Simulation summary

We ran PBE0 on ordered AlSb₀.₅As₀.₅ [P4̄m2] (remark: doubtful: it includes the strain energy of another functional's geometry) and found that its mixing enthalpy with respect to F4̄3m AlAs and F4̄3m AlSb is 37.95 meV atom⁻¹.

When ordered AlSb₀.₇₅As₀.₂₅ [P4̄3m] is calculated with HSE (remark: doubtful: it includes the strain energy of another functional's geometry), the mixing enthalpy with respect to F4̄3m AlAs and F4̄3m AlSb is 27.96 meV atom⁻¹.